When RbCdVBr6 (C2) is calculated with r²SCAN+U+rVV10, the n(Rb 4p) per atom summed over filled states is 6.0, the centre of gravity of the occupied Rb 4p states with respect to the top of the valence band is -9.40 eV, the n(Cd 4d) per atom summed over filled states is 10, the centre of gravity of the occupied Cd 4d states with respect to the top of the valence band is -7.18 eV, the n(V 3d) per atom summed over filled states is 3.4 and the centre of gravity of the occupied V 3d states with respect to the top of the valence band is -1.53 eV.